Computed values

compound	case	method	remark	shortest bond length Ta-N [Å]	longest bond length Ta-N [Å]	shortest bond length Ta-Cl (to the adsorbate) [Å]	longest bond length Ta-Cl (to the adsorbate) [Å]
bare θ-TaN(0001), ending in Ta	surface Ta atom (bonded to 3 N, and to 2 Cl of the adsorbate; level with the adsorbate-free surface's top heavy atom; one of 2 alike) beside reacted MoCl5 (split into Cl2Mo (on Ta) and 3 × Cl (on Ta)), coverage 1.12 per nm²	r2SCAN+rVV10	the surface is metastable, as it has a lower form; other products may be lower	2.22	2.25	2.51	2.64